When NaSrVO₄ [P2₁/c, monoclinic] is calculated with r²SCAN, the net magnetic moment μ is 0.00 μB per atom.

When CoScTe [Pnma, orthorhombic] is calculated with r²SCAN, the net magnetic moment μ is 0.00 μB per atom.